wurtzite AlN (P63mc), S on N's site, charge 0, spin 1/2, about Cs symmetry, nucleus: Al with 4 N at 1.90 to 1.93 Å, 2.66 Å from the atom with the most spin, mean of 2 alike
functional: HSE06
remark: the isotropic part lacks core polarization
isotropic ²⁷Al HFCC: 12.5 MHz
axial part b of the aluminum-27 hyperfine interaction (A∥ = A_iso + 2b): 9.46 MHz

theta-Al2O3, N–vacancy defect pair (N_O–V_O), charge 0, spin 1/2, on the O site with 3 Al at a mean 1.83 Å and the O site with 4 Al at a mean 1.93 Å, about Cs symmetry, nucleus: Al with 4 O at 1.87 to 1.95 Å and 1 N at 1.89 Å, 3.43 Å from the atom with the most spin, mean of 2 alike
functional: PBEsol on HSE06 geometries
remark: this charge is never the stable one; the isotropic part lacks core polarization
isotropic ²⁷Al HFCC: 13.7 MHz
axial part b of the aluminum-27 hyperfine interaction (A∥ = A_iso + 2b): 4.03 MHz